Simulation summary

PBE+D3(BJ) run on NbSe2 in P63/mmc finished: E_form = -0.86 eV per atom
DFT-PBEsol run on Rb₂OsBr₆(111) slab in Fm-3m, film 6.0 angstroms in thickness finished: density of states N(E) averaged over approximately EF ± 0.2 eV = 0.625 states/eV per atom, spin polarisation in the vicinity of the Fermi level = -99.85 %, maximum local spin moment = 1.170 μ_B
PBEsol+D3 run on In₃AlGa₂P₃As₃(010) slab in Cm, film 18.3 angstroms in thickness (remark: doubtful: it includes the strain energy of another functional's geometry) finished: surface energy = 0.74 J m-2
DFT-r2SCAN run on ordered Sn₀.₃₇₅Si₀.₆₂₅ in Cmm2, point defect Vac_Si⁰ (site 3 of 3), supercell of 32 atoms finished: average outward relaxation of the first-neighbor shell around the defect = -0.176 angstrom, greatest distance moved by any host atom = 0.461 angstrom
DFT-PBE run on ordered Al₁.₅Ga₀.₅O₃ in Cm, point defect Vac_O⁰ (site 2 of 6), 40-atom supercell, referenced to the pure elements finished: ΔEf = 6.10 eV
DFT-r2SCAN run on Zr₂TiPtSi₄ in Pm, point defect Nb_Zr (15-fold site), 25% Nb doping finished: density of states N(E) averaged over approximately EF ± 0.4 eV = 0.481 states/eV per atom
DFT-PBE run on ordered W₀.₅Mo₀.₅(001) slab in Imma, film 18.0 angstroms in thickness finished: density of states N(E) averaged over approximately EF ± 0.2 eV = 0.640 states/eV per atom
PBE+D3 run on InGaNAs(11-20) slab in R3m, film 5.6 angstroms in thickness finished: computed VBM–CBM gap = 0.17 eV